Simulation summary

Crystal & Symmetry & System & Method & Remark & Result \\
\hline
InGaBSb3(100) & Imm2, no. 44 & film 6.2 angstroms in thickness & r²SCAN & - & density of states within about 0.2 eV of the Fermi level 0.189 states/eV per atom \\
BaAg2GeSe3S & Cm, no. 8 & - & r²SCAN & - & mean distance from S to its nearest neighbour 2.222 Å; mean distance from Se to its nearest neighbour 2.361 Å \\
Tb2Fe2CSi2 & C2/m, no. 12 & - & HISS & - & magnetic moment 1.8 μB per atom \\
MgNiO3 & R-3, no. 148 & - & GGA-PBEsol & - & lowest optical phonon at the zone centre (negative if imaginary) 268.5 cm⁻¹ \\
FePt4(100) & I4/m, no. 87 & film 12.2 angstroms in thickness & DFT-LDA & - & density of states within about 0.2 eV of the Fermi level 1.327 states/eV per atom; spin polarisation near the Fermi level -4.09 %; largest spin moment on one atom 3.138 μB \\
Mg2LaAg & F-43m, no. 216 & zinc substituting for magnesium (ZnMg) (next to 4 Ag and 4 Mg), sublattice concentration 1/16 & HSE & - & density of states within about 0.4 eV of the Fermi level 0.496 states/eV per atom \\
InSbTe2 & R-3m, no. 166 & bismuth substituting for tellurium (BiTe), 12.5% Bi-doped & r2SCAN+D3(BJ) & - & calculated gap between filled and empty levels 0.000 eV \\
YCu4P2(001) & P42/mnm, no. 136 & film 9.4 angstroms in thickness & HISS & doubtful: it includes the strain energy of another functional's geometry & surface energy 1.3 J/m² \\
Y2ScZn(110) & P4mm, no. 99 & film 12.1 angstroms in thickness & HSE & - & work function 3.1 eV \\
CuAuIn4 & I422, no. 97 & - & GGA-PBEsol & - & volume 20 Å³ per atom \\
KMgH9C2O10 & P-1 & - & HSE & - & calculated widest gap near the Fermi level 7.031 eV; calculated gap between filled and empty levels 7.031 eV \\
Hf4IrAs & P4/mcc, no. 124 & - & r2SCAN+rVV10 & - & density of states within about 0.4 eV of the Fermi level 0.761 states/eV per atom \\
D024 TiPd3 & - & lead substituting for titanium (PbTi) (site 2 of 2), sublattice concentration 1/12 & GGA-PBEsol & - & substitution energy 1.7 eV \\
HfPtS3Se & - & phosphorus substituting for selenium (PSe) in a sheet, 25% P-doped & GGA-PBEsol & doubtful & electron affinity 5.5 eV \\
Ni2SnTe2 & P63/mmc, no. 194 & two-dimensional crystal, 2L & HSE06+D3(BJ) & - & calculated band gap 0.0 eV \\
MgCd2Zn2Se5 & R3m & (11-20) surface, 6.2 Å film & GGA-PBEsol & - & ionization energy 5.7 eV \\